Calculations on orthorhombic Cd2Ca2AsS2Cl (#44) with r²SCAN+D3(BJ)-ATM (remark: doubtful: it includes the strain energy of another functional's geometry) yield an E_f of -1.47 eV/atom. Calculations on rhombohedral Co3IrZr2 (#166) with PET-OMat-S (machine-learned potential) yield an E_f of -0.48 eV/atom. Calculations on NbRuBi (F-43m) with HSE06 yield an E_f of -0.28 eV/atom. Calculations on orthorhombic ordered Ti0.75Zr0.25 (#25) with r²SCAN yield an E_f of 0.05 eV/atom.